Calculated properties

1. reaction Ti(N(CH3)2)4* → Ti(N(CH3)2)3* + N(CH3)2* on Si-terminated C54-TiSi2(111) precovered with 7.7 CH3 per nm², 1.82 nm² surface supercell: rev-vdW-DF2 (remark: the barrier may be too high, as the path starts above the reactants' lowest state; the surface itself rearranges; the layer rearranges into a higher form than its reference, and a lower one may exist) Ti–N distance in the transition state, breaking bond 3.00 Å, transition-state imaginary-mode wavenumber with immobile slab atoms, sign dropped 52 cm^-1, net atomic Bader charges summed over the adsorbate in the transition state -0.23 e, zero-point vibrational energy correction to the forward reaction barrier 0.06 eV